{"compound": "amorphous indium gallium zinc oxide with an atomic ratio of In:Ga:Zn = 5:1:3", "system": "O atom (bonded to 3 In and 1 Zn; 3.51 Å from the defect) at interstitial H (charge -1; as a hydroxyl; nearest metals Zn at 2.3 Å, Zn at 2.4 Å, In at 2.5 Å, Zn at 2.7 Å and Ga at 2.8 Å)", "method": "r2SCAN", "remark": "such values missed their lab check; a learned potential made the glass; the structure isn't a minimum in HSE06; it may ionize in a larger cell; metals trap two of the electrons, and in HSE06 such forms are almost never as stable as charge +1; includes a lasting rearrangement of the glass", "¹⁷O NMR quadrupolar coupling parameter C_Q [MHz]": -2.45, "asymmetry parameter η of the electric field gradient tensor": 0.29}